Calculated properties

We ran harmonic transition-state theory on r2SCAN+rVV10//rev-vdW-DF2 on CCHCHC(O)CCHCHC* → CCHCHCCO* + CHCHC* on Pt(111) (remark: the same calculation in rev-vdW-DF2 missed its lab check on barriers) and found that its log10(k$_{1}$/s⁻¹), forward step, T = 200 °C is -0.2, its log10(k$_{1}$/s⁻¹), forward step, T = 300 °C is 2.3, its log10(k$_{1}$/s⁻¹), forward step, T = 400 °C is 4.1 and its common logarithm of the rate constant of the back reaction in s⁻¹ per site, at 300 °C and unit coverages is -1.5.